Calculated properties

[r²SCAN] MgZn3O4 [I4/mmm, tetragonal], neutral vacancy on the oxygen sublattice (next to 2 Mg and 4 Zn), 40-atom cell: avg. 1NN radial relaxation around the defect (+ outward, − inward) = -0.055 Å, greatest distance moved by any host atom = 0.134 Å
[PBEsol] Ba3SrAu6 [Amm2, orthorhombic]: mean density of states in a window of roughly ±0.4 eV centred on EF = 0.483 states/eV per atom, excess enthalpy over a mechanical mixture of Cmcm Ba2Au3 and Cmcm Sr2Au3 = 15.59 meV per atom
[r²SCAN] SnGeS2Se2 [P21/m], sheet, 3 layers (remark: doubtful): electron affinity χ = 5.77 eV
[LDA] VNi2Te3 [P2_1/m, monoclinic], nanosheet, 1 layer: calculated band-gap energy = 0.00 eV
[WC] Sn2GeSe3 [P3m1]: hole conductivity effective mass (directional harmonic mean) = 0.227 m₀
[r²SCAN] MgLaSn [P6_3/mmc, hexagonal]: unit-cell parameter a = 4.831 Å, unit-cell edge length c = 17.02 Å
[SOGGA11] ZrAuCu [P-6m2, hexagonal], zinc incorporated on the copper sublattice, 1 in 12: mean density of states in a window of roughly ±0.4 eV centred on EF = 0.613 states/eV per atom
[HSE06] PdTl2F6 [P-3m1, trigonal]: unit-cell parameter a = 6.004 Å, unit-cell edge length c = 4.988 Å, density = 6.709 g/cc, average nearest-neighbor distance = 2.157 Å, shortest interatomic distance d_min = 1.907 Å
[PET-OMat-S (machine-learned potential)] Sr4PdAu3Zn4 [Pm, monoclinic]: GH = 17.40 GPa, aggregate Young's modulus Y (VRH) = 46.40 GPa, maximum phonon frequency at Γ (simulation cell) = 144.9 cm^-1, excess enthalpy over a mechanical mixture of Pnma SrPdZn and Pnma SrAuZn = 3.546 meV per atom, polycrystalline Poisson's ratio ν (Hill average) = 0.333, longitudinal acoustic velocity (polycrystalline average) = 3.035 km s⁻¹
[PBEsol+DMFT] γ-Ti3O5 [C2/c]: largest long-lived d-shell local moment in the paramagnetic state = 0.428 Bohr magnetons, maximum instantaneous local moment of a d shell = 1.334 Bohr magnetons
[SevenNet-0 (machine-learned potential)] Rh8Pt (110) surface [I4/mmm, tetragonal], 11.4 Å film: surface formation energy = 1.94 J/m2
[HISS] Na4InBr5, film with its surfaces parallel to the (100) planes, about 14 Å thick ({310} on the underlying cubic axes), with Ag for the outermost Na: calculated Eg^dir = 3.188 eV
[r²SCAN] IrSbTe [P2_13, cubic]: calculated band-gap energy = 0.91 eV
[PBEsol] Mg3Au2Ge4 [C2/m, monoclinic]: formation enthalpy = -0.22 eV per atom
[HSE06] RbLiZnO2 (100) surface [I-4m2, tetragonal], 3.5 Å film: calculated Eg^dir = 3.240 eV
[HSE06] BaAu2Sn [R-3m], (11-20) surface, 11.9 Å film: work function = 3.79 eV